According to DD-RSH-CAM, a P-for-O substitution in IGZO [R3m] (3a site, CN = 3 (Ga), d_avg = 1.91 Å) (remark: a lower state may be missing; the host's gap may be too wide; this method missed its lab check) has a transition level ε(1+/1-) measured from the VBM of 4.07 eV and a transition level ε(1+/1-) measured down from the CBM of 0.40 eV.

According to r2SCAN, a vacancy of C next to a vacancy of Si in 3C-SiC [F-43m] (in its lowest form at each charge) (remark: one charge would lose its carrier to a band; not checked against measurements) has an acceptor ionization energy (0/1-) of 1.72 eV, a rate of change with pressure of E_T − E_V for the (0/-1) level of 0 meV/GPa and a d[E_C − ε(0/-1)]/dP of -3 meV/GPa.